Computed values

When CaMgS2 [R-3m] is calculated with DFT-HSE06, the calculated band gap is 3.8 eV. When YTiSi [P4/nmm] is calculated with DFT-r2SCAN, the calculated band gap is 0.0 eV. We ran DFT-HSE06 on ordered SrZr0.5Ti0.5O3 [#14] and found that its calculated band gap is 4.2 eV. We ran DFT-HSE06 on K2TiO4 [#15] and found that its calculated band gap is 5.0 eV. When Hf2ZnO5 [#63] is calculated with DFT-HSE06, the calculated band gap is 5.7 eV. When K2ZnSbS4H [#2] is calculated with DFT-r2SCAN, the calculated band gap is 3.1 eV. When Ba2SrO4 [#129] is calculated with TASK, the calculated band gap is 3.5 eV. When Pt3W [#12] is calculated with DFT-r2SCAN, the calculated band gap is 0.0 eV. We ran DFT-HSE06 on W3Al2N6 [#182] and found that its calculated band gap is 1.2 eV. We ran DFT-HSE06 on PrSmAl2O6 [R32] (remark: 4f levels left out) and found that its calculated band gap is 5.9 eV. We ran DFT-HSE06 on ZnMgAgF5 [#15] and found that its calculated band gap is 4.2 eV. When γ-indium(III) selenide is calculated with HSE06+D3, the calculated band gap is 2.0 eV. Experimentally, it has a band gap of 2.0 eV (γ, approximate). When hafnium trisulfide (HfS3) [#11] is calculated with DFT-HSE06, the calculated band gap is 2.0 eV. Measurements on it find an optical gap of 2.8 eV (ZrSe3 type, optical absorption). We ran DFT-HSE06 on Ti2In2O7 [#12] and found that its calculated band gap is 4.9 eV. When HgCu15LaSr39O64 [#1] is calculated with r2SCAN+U, the calculated band gap is 0.4 eV. We ran DFT-HSE06 on Ti2Nb3O7(PO4)3 [P2/c] and found that its calculated band gap is 3.6 eV. When Mo5AgBa4O20 [#2] is calculated with r2SCANh, the calculated band gap is 1.8 eV. When Al2GaZn4Li3Si10S10 [#8] is calculated with r2SCAN+rVV10, the calculated band gap is 0.8 eV. When LiAgGa2O4 [Pc] is calculated with DFT-HSE06, the calculated band gap is 2.6 eV. We ran DFT-HSE06 on AlNaTe2 [#43] and found that its calculated band gap is 3.0 eV. When NbCo2Cs3N4 [#2] is calculated with DFT-HSE06, the calculated band gap is 1.9 eV. We ran DFT-r2SCAN on CuAsTe [#60] and found that its calculated band gap is 0.0 eV. When SnLu2S4 [#227] is calculated with DFT-HSE06, the calculated band gap is 2.0 eV. When PdCd7Ag16Ge8S32 [#1] (treated as non-magnetic) is calculated with r2SCANh, the calculated band gap is 1.0 eV. When tristrontium silicate (Sr3SiO5) [#140] is calculated with DD-RSH-CAM with spin-orbit coupling, the calculated band gap is 7.3 eV. We ran DFT-HSE06 on ScAgLu22Ba12O48 [#6] and found that its calculated band gap is 1.6 eV. We ran DFT-HSE06 on PbTiSnO6 [P42nm] and found that its calculated band gap is 3.0 eV. When GaSbSe [#55] is calculated with DFT-HSE06, the calculated band gap is 1.7 eV. We ran DFT-r2SCAN on lanthanum cobaltite (LaCoO3) [#194] (treated as non-magnetic) and found that its calculated band gap is 0.8 eV. In the lab, LaCoO3 (perovskite, R-3c) shows a band gap of 0.5 eV (low-spin state, t2g to eg gap). We ran DFT-r2SCAN on Li5BiMgSn5O16 [C2221] and found that its calculated band gap is 2.5 eV. When GeSiHCl [#156] is calculated with DFT-HSE06, the calculated band gap is 2.4 eV. We ran DFT-HSE06 on Nd2Si2O7 [P41212] (remark: 4f levels left out) and found that its calculated band gap is 6.2 eV.